DFT results

PET-MAD-S 1.6 (machine-learned potential) predicts that TaHf6 (I4/mmm) has a Voigt–Reuss–Hill shear modulus of 34.09 GPa, a Young's modulus (Voigt–Reuss–Hill average) of 90.16 GPa, a stiffness matrix element C11 of 143.9 GPa, a stiffness matrix element C12 of 54.19 GPa, a stiffness matrix element C13 of 73.01 GPa and a stiffness matrix element C33 of 88.98 GPa.